First-principles data

* MgV2O2F8 [C2/m, monoclinic]: rev-vdW-DF2 volume 14.2 A^3/atom
* FeTi2S4 [Fd-3m, cubic]: WC magnetic moment per atom 0.00 μ_B/atom
* VRuCoNi [Pmmm, orthorhombic]: DFT-PBEsol average DOS within approximately ±0.2 eV of the Fermi level 0.934 states/eV per atom, mean carrier speed at the Fermi energy 2.795 10⁵ m/s, spin polarization ratio near the Fermi energy 5.76 %, Hill-averaged shear modulus G_H 139.2 GPa, Hill-averaged Young's modulus 355.2 GPa, highest spin magnetic moment among all atomic sites 0.574 μ_B
* MgCd2HgS4 [P3m1, trigonal]: DFT-r2SCAN bulk elastic modulus 60 GPa